Calculations on monoclinic ordered Sr0.5Ca0.5Cu2S2 (P2/m, no. 10) with hybrid DFT (HSE06) yield a calculated direct gap Eg^dir of 2.30 eV.

With r2SCAN+rVV10, we obtain for monoclinic NbBr4 (niobium tetrabromide) (Cc, no. 9) (spin-paired calculation) a calculated direct gap Eg^dir of 0.53 eV.